Computed values

Formula; Space group; System; Theory; Position of the strongest Raman peak between 100 and 400 cm⁻¹ [cm^-1]; Raman scattering efficiency of the strongest peak in the 100–400 cm⁻¹ range [10⁻⁹ per cm and steradian]; Total Raman scattering efficiency in the 100–400 cm⁻¹ range (excluding LO modes) [10⁻⁹ per cm and steradian]; Contribution of the strongest Raman mode between 100 and 400 cm⁻¹ to the total peak area above 50 cm⁻¹ (without longitudinal optical modes) [%]; Highest Γ-point phonon frequency without LO–TO splitting [cm^-1]
YAgCs2Cl6; #225; window: 100 400; PBEsol; 295; 109.3; 177.8; 61; 295